Cu at the Σ13 (431) symmetric tilt grain boundary about [-111] in bcc Mo, one solute atom per 1.01 nm² by RPBE (remark: the same calculation in r2SCAN missed its lab check) => segregation energy from a substitutional site in bulk Mo (negative if bound) (most stable site) -0.60 eV